First-principles data

compound	symmetry	theory	result
monoclinic AgP$_2$O$_6$	P2$_1$/c, No. 14	r2SCAN meta-GGA	density 3.47 g/cm³; energy above competing phases -28 meV/atom; cohesive energy 4.77 eV/atom
tetragonal Li$_8$SnB	I4/mmm, No. 139	DFT (PBE)	density 1.78 g/cm³; cohesive energy 2.32 eV/atom; states at Fermi level 0.29 per eV per atom
PrOs2Si2	I4/mmm	r2SCAN meta-GGA	density 10.92 g/cm³; energy above competing phases -94 meV/atom; states at Fermi level 0.45 per eV per atom
monoclinic LiSbO$_3$	C2/m, No. 12	r2SCAN+U	density 5.06 g/cm³; energy above competing phases 16 meV/atom
rhombohedral Ti$_2$Be$_3$Ge	R$\bar{3}$m, No. 166	r2SCAN meta-GGA	density 4.53 g/cm³; energy above competing phases 71 meV/atom; states at Fermi level 0.36 per eV per atom
monoclinic BaMgTiO$_4$	Cc, No. 9	DFT (PBE)	density 3.83 g/cm³; energy above competing phases 34 meV/atom; cohesive energy 5.97 eV/atom
monoclinic Fe$_2$VO$_5$	C2/c, No. 15	r2SCAN+U	density 4.10 g/cm³; energy above competing phases 50 meV/atom
Ba7Fe2O10	I4/mmm	r2SCAN+U	density 5.96 g/cm³; energy above competing phases 3 meV/atom